{"compound": "YMg2Pd4Zn", "space_group": "R-3m", "method": "r²SCAN", "unscreened plasma energy of free electrons [eV]": 5.91, "least unscreened plasma energy over polarisations [eV]": 5.18, "lowest plasmon [eV]": 10.96, "plasmonic quality −ε1/ε2 at 633 nm": 0.66, "sunlight absorbed by an opaque piece [%]": 33, "daylight through a 10 nm film [%]": 38}
{"compound": "Sc2Hf3TiN6", "space_group": "C2/m", "method": "r²SCAN", "unscreened plasma energy of free electrons [eV]": 5.34, "least unscreened plasma energy over polarisations [eV]": 4.50, "lowest plasmon [eV]": 2.63, "width of clear window above plasmon [eV]": 0.00, "plasmonic quality −ε1/ε2 at 633 nm": 3.0, "sunlight absorbed by an opaque piece [%]": 27}
{"compound": "SrCuGa4", "space_group": "Cmcm", "method": "r²SCAN", "unscreened plasma energy of free electrons [eV]": 5.46, "least unscreened plasma energy over polarisations [eV]": 5.03, "lowest plasmon [eV]": 13.29, "plasmonic quality −ε1/ε2 at 633 nm": 0.79, "sunlight absorbed by an opaque piece [%]": 26, "daylight through a 10 nm film [%]": 17}
{"compound": "SnSiSe3", "space_group": "P-31m", "method": "r²SCAN+rVV10", "unscreened plasma energy of free electrons [eV]": 2.40, "least unscreened plasma energy over polarisations [eV]": 2.25, "lowest plasmon [eV]": 0.93, "width of clear window above plasmon [eV]": 0.51, "sunlight absorbed by an opaque piece [%]": 69, "daylight through a 10 nm film [%]": 47}
{"compound": "Nb2WGa2", "space_group": "P4/mbm", "method": "r²SCAN", "unscreened plasma energy of free electrons [eV]": 2.77, "least unscreened plasma energy over polarisations [eV]": 2.46, "lowest plasmon [eV]": 19.75, "sunlight absorbed by an opaque piece [%]": 44, "daylight through a 10 nm film [%]": 22, "width of hyperbolic range [eV]": 0.00}
{"compound": "PtAu8", "space_group": "I4/mmm", "method": "r²SCAN", "unscreened plasma energy of free electrons [eV]": 7.01, "least unscreened plasma energy over polarisations [eV]": 6.45, "lowest plasmon [eV]": 23.63, "plasmonic quality −ε1/ε2 at 633 nm": 0.86, "sunlight absorbed by an opaque piece [%]": 28, "daylight through a 10 nm film [%]": 36}
{"compound": "BaMg2InSn", "space_group": "P4/nmm", "method": "r²SCAN", "unscreened plasma energy of free electrons [eV]": 3.89, "least unscreened plasma energy over polarisations [eV]": 1.17, "lowest plasmon [eV]": 10.84, "sunlight absorbed by an opaque piece [%]": 48, "daylight through a 10 nm film [%]": 24, "width of hyperbolic range [eV]": 0.42}
{"compound": "YMgNiPd", "space_group": "F-43m", "method": "r²SCAN", "unscreened plasma energy of free electrons [eV]": 5.86, "lowest plasmon [eV]": 12.82, "plasmonic quality −ε1/ε2 at 633 nm": 0.90, "sunlight absorbed by an opaque piece [%]": 30, "daylight through a 10 nm film [%]": 44, "mean interband ε2 from 800 to 2500 nm": 22}
{"compound": "W3RuIr2", "space_group": "P4/mmm", "method": "r²SCAN", "unscreened plasma energy of free electrons [eV]": 7.07, "least unscreened plasma energy over polarisations [eV]": 5.08, "sunlight absorbed by an opaque piece [%]": 36, "daylight through a 10 nm film [%]": 14, "width of hyperbolic range [eV]": 0.00, "mean interband ε2 from 800 to 2500 nm": 28}
{"compound": "Sc4Ru5Sn", "space_group": "P4/mmm", "method": "r²SCAN", "unscreened plasma energy of free electrons [eV]": 5.76, "least unscreened plasma energy over polarisations [eV]": 4.03, "lowest plasmon [eV]": 11.63, "sunlight absorbed by an opaque piece [%]": 44, "daylight through a 10 nm film [%]": 32, "width of hyperbolic range [eV]": 0.00}
{"compound": "Bi2InS4", "space_group": "Pbam", "method": "r²SCAN", "unscreened plasma energy of free electrons [eV]": 2.68, "least unscreened plasma energy over polarisations [eV]": 2.32, "lowest plasmon [eV]": 17.50, "sunlight absorbed by an opaque piece [%]": 66, "daylight through a 10 nm film [%]": 50, "width of hyperbolic range [eV]": 0.00}
{"compound": "La4CoInBi", "space_group": "Cmcm", "method": "r²SCAN", "unscreened plasma energy of free electrons [eV]": 2.42, "least unscreened plasma energy over polarisations [eV]": 1.98, "lowest plasmon [eV]": 10.64, "sunlight absorbed by an opaque piece [%]": 50, "daylight through a 10 nm film [%]": 32, "width of hyperbolic range [eV]": 0.00}